Computed values

surface reaction MoO2Cl2_ads → MoO2Cl_ads + Cl_ads on Mo(110) with 8.0 × 10¹⁴ cm⁻² of preadsorbed Cl, 1.12 nm² cell by harmonic transition-state theory on RPBE//rev-vdW-DF2 (remark: the layer rearranges into a higher form than its reference, and a lower one may exist; may be too fast, as any rise to the separated fragments isn't counted) → decadic logarithm of the reactive sticking coefficient at 300 °C in the absence of blocking by the layer -21.3
the reaction N2H4* → 2 NH2* on Ru(0001) precovered with 0.6 cymene per nm², 1.59 nm² cell, cymene: p-cymene by harmonic transition-state theory on RPBE//rev-vdW-DF2 (remark: any barrier to entering the layer is left out) → decadic logarithm of the reactive sticking coefficient at 300 °C in the absence of blocking by the layer -2.3